Simulation summary

Compound; Symmetry; System; Theory; Remark; Result
Ru3MoN2; P3m1; -; PET-MAD-S 1.6 (machine-learned potential); without LO-TO splitting; ω_max(Γ) 582 cm^-1
HgGeTeO6; P312; -; SevenNet-l3i5 (machine-learned potential); -; bulk modulus B0 107 GPa
Fe3Pd3Mn2; Pmmm; ε_biax = -0.8% in the (001) plane; PBEsol+DMFT; not the ground state; calculated electronic band gap 0.0 eV
Na3BrI2; Imm2; -; DFT-PBEsol; without LO-TO splitting; ω_max(Γ) 169 cm^-1
Sr2BiSbO2S3; P-1; ordered P-1 structure with 80% unlike-atom pairs; DFT-r2SCAN; -; "theoretical density 5.207 g/cm^3; nearest-neighbor distance averaged over all atoms 2.344 Å; a 6.817 Å; unit-cell parameter b 7.891 Å; cell parameter along the c axis 8.176 Å"
BeHg2Zn2S5; C222_1; -; PET-OMAD-S (machine-learned potential); -; E_form -0.6 eV per atom
BeCu2TiTe4; I-4; -; DFT-r2SCAN; -; E_form -0.4 eV per atom
Nb5MoSn2; P-4m2; ε_biax = -2% in the (001) plane; DFT-PBEsol; -; "density of states within about 0.2 eV of the Fermi energy 0.921 states/eV per atom; strain energy 16.98 meV per atom; average in-plane stress (tensile positive) -7.821 GPa"
Pt2Sn3; P2_1/m; under biaxial strain of +3% in the (010) plane, other dimensions fixed; r2SCAN+rVV10; -; calculated electronic band gap 0.0 eV
CrNb3C2N2; P3m1; -; DFT (LDA); -; density of states within about 0.2 eV of the Fermi energy 0.367 states/eV per atom
Ca4NiCu3; Pmm2; -; DFT-r2SCAN; doubtful: it includes the strain energy of another functional's geometry; E_form -0.1 eV per atom
YRu; Pm-3m; -; r2SCAN-L; -; "density of states within about 0.2 eV of the Fermi energy 0.793 states/eV per atom; average Fermi velocity 5.983 10⁵ m/s"
Zn4SnTe5; Imm2; -; DFT-r2SCAN; doubtful; harmonic mean of the directional hole effective masses 0.542 m_0
Sb2InSn; P4/mmm; -1% biaxial strain in the (001) plane; r2SCAN-L; -; average in-plane stress (tensile positive) -1.472 GPa
AgAuGa2Se8; P-1; -; MACE-MPA-0 (machine-learned potential); -; V/N 24 Å³/atom
WPtNi2Al4; R3m; +2.25% [11-20] uniaxial strain; r2SCAN+rVV10; -; V/N 13 Å³/atom
Mn5AlSi4; P4/mmm; -; PET-OMat-S (machine-learned potential); doubtful: it relaxed to a cell whose proportions differ from the given one's by over 8%; E_form -0.4 eV per atom
Hf4O; Pm-3m; -; MACE-MPA-0 (machine-learned potential); without LO-TO splitting; ω_max(Γ) 367 cm^-1
C8H18N2O4; C2/m; at 1 GPa; rVV10; -; minimum optical phonon frequency ω_min at the Γ point (imaginary modes negative) -109.0 cm^-1
Pr2O2S (praseodymium oxysulfide); P-3m1; ε_biax = +1% in the (11-20) plane; DFT-PBEsol; -; ε⊥ (normal to the (11-20) plane) -0.761 %
Pt7Pd; Fm-3m; under 6 GPa pressure; DFT-HSE06; -; calculated electronic band gap 0.0 eV
C5Br8F4N2O; C2/c; -; TM; doubtful; CBM effective mass 1.71 m_0
Ti3PtS8; R-3m; -; r2SCAN+D3(BJ); -; V/N 20 Å³/atom
MgLa2O4; Cmce; -; SCAN; -; V/N 14 Å³/atom